DFT results

According to r2SCAN + Kubo-Greenwood on PBEsol geometries, a random distribution of O on the N sublattice of Mo₂N (I4₁/amd) (12.0 per 100 lattice sites, or 36% of the N sites, atoms at rest, averaged over directions) (remark: not checked against measurements; may be somewhat high, as the method gives the perfect crystal a resistivity too; the perfect host distorts too; even the perfect host changes shape in PBEsol, so it may not keep this structure; a cell changed shape, which a film might not allow) has a residual resistivity ρ0 of 39.4 μΩ cm and a specific residual resistivity of the defects ρ0/c of 3.3 μΩ cm per % of sites.